Computed values

* Ga6Pt4Zr [P-6m2]: DFT (r2SCAN) ρ_calc 11.83 g cm⁻³, energy relative to competing phases 115 meV per atom, E_coh per atom 4.79 eV/atom, density of states at the Fermi level 0.28 per eV per atom
* SrPdSn3 [I4mm]: DFT (r2SCAN) ρ_calc 6.94 g cm⁻³, energy relative to competing phases -15 meV per atom, E_coh per atom 3.73 eV/atom, density of states at the Fermi level 0.36 per eV per atom
* CdMg3S4 [P-43m]: DFT (r2SCAN) ρ_calc 2.79 g cm⁻³, energy relative to competing phases 24 meV per atom, E_coh per atom 3.69 eV/atom
* cubic BaZrO3 [Pm-3m]: DFT (r2SCAN) ρ_calc 6.16 g cm⁻³, energy relative to competing phases -53 meV per atom [observed: density 6.24 g/cm³ (cubic perovskite)]
* HfNbOTi2 [P4/mmm], no spin: DFT (r2SCAN) ρ_calc 8.23 g cm⁻³, E_coh per atom 6.13 eV/atom, density of states at the Fermi level 0.75 per eV per atom
* SrAg2Sn2 [I4/mmm]: DFT (r2SCAN) ρ_calc 7.00 g cm⁻³, energy relative to competing phases -13 meV per atom, E_coh per atom 3.19 eV/atom, density of states at the Fermi level 0.32 per eV per atom
* O32Sr23TiZr4 [Cmmm]: DFT (r2SCAN) ρ_calc 4.75 g cm⁻³, energy relative to competing phases 58 meV per atom, E_coh per atom 5.78 eV/atom
* Cd2Se3TeZn2 [C2]: r²SCAN+rVV10 ρ_calc 5.61 g cm⁻³, energy relative to competing phases 25 meV per atom, E_coh per atom 2.77 eV/atom
* Al7N8Y [Cm]: DFT (r2SCAN) ρ_calc 3.59 g cm⁻³, energy relative to competing phases 154 meV per atom, E_coh per atom 5.75 eV/atom
* AlCaLaO4 [I4mm]: r²SCAN+rVV10 ρ_calc 5.34 g cm⁻³, energy relative to competing phases 35 meV per atom, E_coh per atom 6.63 eV/atom
* Ga3LaMg [I-4m2], no spin: r²SCAN+rVV10 ρ_calc 5.91 g cm⁻³, E_coh per atom 3.60 eV/atom, density of states at the Fermi level 0.451 per eV per atom
* Bi2O4Pd [P4/ncc]: DFT (r2SCAN) ρ_calc 8.77 g cm⁻³, energy relative to competing phases -16 meV per atom, E_coh per atom 3.94 eV/atom [observed: density 8.93 g/cm³ (tetragonal, Bi2CuO4 type, X-ray density, X-ray diffraction)]
* ScTe [P63/mmc]: r²SCAN+rVV10 ρ_calc 5.70 g cm⁻³, energy relative to competing phases 17 meV per atom, E_coh per atom 4.68 eV/atom, density of states at the Fermi level 0.59 per eV per atom [observed: ScTe (hexagonal, P63/mmc): density 5.65 g/cm³ (298 K)]
* Ca3RuO6 [P21/c]: r²SCAN+U ρ_calc 4.16 g cm⁻³, energy relative to competing phases 43 meV per atom, density of states at the Fermi level 0.11 per eV per atom
* Lu17Al6TcO36 [P1]: PBE0 ρ_calc 8.55 g cm⁻³, energy relative to competing phases 60 meV per atom
* Ba2CaMoO6 [Fm-3m]: DFT (r2SCAN) ρ_calc 5.70 g cm⁻³, energy relative to competing phases -47 meV per atom, E_coh per atom 5.82 eV/atom